the reaction TiI4(g) + SiCl4(g) + 4 H2(g) → TiSi(s) + 4 HCl(g) + 4 HI(g) by optB88-vdW//rev-vdW-DF2 (remark: this method missed its lab check, putting depositions too far uphill) -> electronic contribution to the reaction energy 6.41 eV, thermodynamic driving force as ΔG of reaction at 200 °C, each gas at 1 bar 4.83 eV, thermodynamic driving force as ΔG of reaction at 300 °C, each gas at 1 bar 4.52 eV, thermodynamic driving force as ΔG of reaction at 400 °C, each gas at 1 bar 4.21 eV
rock-salt YS (Fm-3m) by PBEsol + Boltzmann transport (remark: the same calculation in r2SCAN missed its lab check) -> intrinsic (phonon-limited) resistivity ρ at 295 K 18.4 μΩ-cm, intrinsic (phonon-limited) resistivity ρ at 373 K 23.6 μΩ-cm
Br at the Cu(111)/bcc Ta(110) coincidence interface, area per solute 0.78 nm², surface cell ratio 14:10, relative rotation 10.2°, residual Ta strain 3.1% / -2.7% by DFT (PBEsol) (remark: not checked against measurements; an idealized interface, with no sites tried inside the Ta) -> impurity segregation energy from substitutional solution in bulk copper, energetically most favourable site (negative if bound) -0.75 eV
RuSi (#221), Ca_Ru by r2SCAN meta-GGA (remark: not checked against measurements; may not be converged with the cell's size) -> Ca impurity formation energy, referenced to bulk Ca and bulk Ru 4.54 eV
amorphous Ga-Zn oxide (Ga:Zn = 1:2), O atom (neighbours Ga at 1.84 Å (which has 4 O), Zn at 1.87 Å (4 O), Zn at 1.99 Å (4 O); 2.63 Å from the defect) at an O vacancy (charge +2; the missing O was bonded to 1 Ga and 2 Zn; nearest metals Zn at 2.1 Å, Ga at 2.5 Å, Zn at 2.5 Å, Ga at 2.6 Å and Ga at 3.7 Å) by r²SCAN with a full core hole (remark: such values missed their lab check; a learned potential made the glass) -> shift in the O K-edge absorption threshold with respect to the same atom without the defect 0.11 eV, centre-of-gravity shift of the O K-edge absorption spectrum with respect to the same atom in the defect-free cell -0.10 eV
ZnEt2 adsorbed on GaN(0001), with H on three in four of the top Ga atoms, intact molecule, surface coverage 0.95 nm^-2 by RPBE-D3//r²SCAN+rVV10 (remark: not checked against measurements; partly dissociated, with a bond stretched by over 18%; the slab has an unscreened polarization field; at best metastable, as a reacted form is lower in r2SCAN+rVV10; a bond of the surface opens) -> adsorption energy E_ads (negative = exothermic) -1.04 eV
ligand redistribution MoO2(CH3)Br(g) + Al(CH3)3(g) → MoO2(CH3)2(g) + Al(CH3)2Br(g) by transition-state theory with Eckart tunneling on PBE0-D3(BJ)//ωB97X-D3(BJ) (remark: not checked against measurements; a lower saddle may exist; overstated, as the saddle lies below the reactants) -> log10(k_∞/cm³ molecule⁻¹ s⁻¹) at 100 °C -10.8, log10(k_∞/cm³ molecule⁻¹ s⁻¹) at 200 °C -11.9, log10(k_∞/cm³ molecule⁻¹ s⁻¹) at 300 °C -12.6, log10(k_∞/cm³ molecule⁻¹ s⁻¹) at 400 °C -13.1
gas-phase oxidative addition Ir(MeCp) + H2S → IrH(MeCp)(SH) by ωB97M-V//ωB97X-D3(BJ) (remark: this method missed its lab check on activation energies; strong spin-orbit coupling is left out) -> Δ‡H at 298 K (triplet PES, referenced to separated reactants) -138.1 kJ mol⁻¹